C on Ga's site with added H near the interface of Al2O3 on cation-terminated In0.5Ga0.5As(001), 2.9 Å into the In0.5Ga0.5As from interface 1, the upper cation-terminated (001) face of In0.5Ga0.5As against Al2O3 by r²SCAN (remark: one site in one model; one charge is only metastable; includes a wider rearrangement of the stack; the defect moves or rebonds away from this site; the same calculation in HSE06 missed its lab check) -> ε(+2/0) − E_VBM, In0.5Ga0.5As -0.10 eV, ε(+1/0) − E_VBM, In0.5Ga0.5As -0.63 eV, ε(0/-1) − E_VBM, In0.5Ga0.5As 1.64 eV, ε(0/-2) − E_VBM, In0.5Ga0.5As 1.07 eV